[PBE+rVV10L] Pb2SnTiO6 (P4mm) (remark: doubtful: it includes the strain energy of another functional's geometry): relative energy E_rel (reference: P4/mmm structure) = -33.33 meV per atom
[GGA-PBE] Sr2ZrNbO6 (P4/mmm), started as P4mm (remark: doubtful: it includes the strain energy of another functional's geometry): relative energy E_rel (reference: P4/mmm structure) = -0.01 meV per atom
[GGA-PBEsol] AuIn (Pm-3m) (remark: doubtful: it includes the strain energy of another functional's geometry): relative energy E_rel (reference: P4/mmm structure) = -4.91 meV per atom
[r²SCAN] tetragonal BiNaTe2 (I4_1/amd, #141): relative energy E_rel (reference: P4/mmm structure) = -80.69 meV per atom
[GGA-PBE] tetragonal TiHfSr2O6 (I4/m, #87): relative energy E_rel (reference: P4/mmm structure) = -20.61 meV per atom
[GGA-PBEsol] Sr2PbTiO6 (I4/m): relative energy E_rel (reference: P4/mmm structure) = -66.07 meV per atom
[MACE-MPA-0+D3(BJ) (machine-learned potential)] KLaSn2O6 (P4/mmm), started as Cm: relative energy E_rel (reference: P4/mmm structure) = 0.00 meV per atom
[PBE+D3(BJ)] rhombohedral InCu (R-3m, #166) (remark: doubtful: it includes the strain energy of another functional's geometry): relative energy E_rel (reference: P4/mmm structure) = 50.66 meV per atom
[MACE-MPA-0 (machine-learned potential)] orthorhombic CuNi (Cmmm, #65): relative energy E_rel (reference: P4/mmm structure) = 23.53 meV per atom
[MACE-MPA-0 (machine-learned potential)] tetragonal TiHfPb2O6 (P4mm, #99): relative energy E_rel (reference: P4/mmm structure) = -34.04 meV per atom
[GGA-PBE] tetragonal TiZrCa2O6 (P4mm, #99) (remark: doubtful: it includes the strain energy of another functional's geometry): relative energy E_rel (reference: P4/mmm structure) = -60.05 meV per atom
[MACE-MPA-0 (machine-learned potential)] cubic HfZrBa2O6 (Fm-3m, #225): relative energy E_rel (reference: P4/mmm structure) = -0.95 meV per atom
[r²SCAN] Sr2HfSnO6 (P4/mmm), started as P4mm (remark: doubtful: it includes the strain energy of another functional's geometry): relative energy E_rel (reference: P4/mmm structure) = -0.43 meV per atom
[GGA-PBE] rhombohedral CuLiH2 (R-3m, #166), initialized in the C2/m phase: relative energy E_rel (reference: P4/mmm structure) = -14.77 meV per atom
[WC] cubic WHf (Pm-3m, #221) (remark: doubtful: it includes the strain energy of another functional's geometry): relative energy E_rel (reference: P4/mmm structure) = -162.0 meV per atom
[PET-OMAD-S (machine-learned potential)] PbSn (R-3m), started as CuPt type: relative energy E_rel (reference: P4/mmm structure) = -93.89 meV per atom
[GGA-PBE] rhombohedral TiZrSn2O6 (R3m, #160) (remark: doubtful: it includes the strain energy of another functional's geometry): relative energy E_rel (reference: P4/mmm structure) = -110.9 meV per atom
[GGA-PBE] cubic TaInSr2O6 (Fm-3m, #225): relative energy E_rel (reference: P4/mmm structure) = -53.90 meV per atom
[MACE-MPA-0 (machine-learned potential)] cubic CuCl2 (Fm-3m, #225) (remark: doubtful: it includes the strain energy of another functional's geometry): relative energy E_rel (reference: P4/mmm structure) = 287.4 meV per atom
[revPBE] rhombohedral TiZrPb2O6 (R3m, #160) (remark: doubtful: it includes the strain energy of another functional's geometry): relative energy E_rel (reference: P4/mmm structure) = -30.20 meV per atom
[GGA-PBE] monoclinic Ti2SrBaO6 (Cm, #8): relative energy E_rel (reference: P4/mmm structure) = -6.26 meV per atom
[PBE+U] orthorhombic ordered Hf0.5Ti0.5O2 (Cmmm, #65) (remark: doubtful: it includes the strain energy of another functional's geometry): relative energy E_rel (reference: P4/mmm structure) = -129.8 meV per atom
[MEAM (force field)] rhombohedral PdNi (R-3m, #166): relative energy E_rel (reference: P4/mmm structure) = 43.66 meV per atom
[GGA-PBE] zinc-blende InSb (F-43m, #216) (remark: doubtful: it includes the strain energy of another functional's geometry): relative energy E_rel (reference: P4/mmm structure) = -226.3 meV per atom